Computed values

amorphous mixed oxide of indium, gallium and zinc in the atomic proportions 2:1:2, O atom (neighbours In at 2.07 Å (which has 5 O), Zn at 2.08 Å (4 O), In at 2.17 Å (5 O); 2.79 Å from the defect) at an O vacancy holding one H (charge +1; as H on metal; the missing O was bonded to 3 In and 1 Ga; nearest metals Ga at 1.9 Å, In at 2.2 Å, In at 2.4 Å, In at 2.5 Å and Ga at 3.4 Å) by r²SCAN ΔSCF (remark: not checked against measurements; a learned potential made the glass; without the cell's charged background, about 0.2 eV higher per unit of positive charge) -> core-electron binding energy shift ΔCEBE of O 1s from the O mean in the defect-free film -0.48 eV
amorphous HfO2 on amorphous SiO2, O atom (bonded to 2 Si at 1.64 to 1.81 Å and 1 Hf at 2.21 Å; 2.2 Å from the defect's centre; 1.8 Å into the amorphous SiO2 from the interface) at interstitial H (charge -1; 0.9 Å into the amorphous SiO2 from the interface) in a stack by PBEsol ΔSCF on HSE06 geometries (remark: atoms' shifts narrowly missed their lab check; one small model of the interface) -> O 1s core-level shift relative to the same atom in the defect-free structure 1.28 eV, ΔEB^initial(O 1s) vs. the same atom without the defect 1.13 eV, final-state contribution to the O 1s core-level shift relative to the same atom without the defect 0.15 eV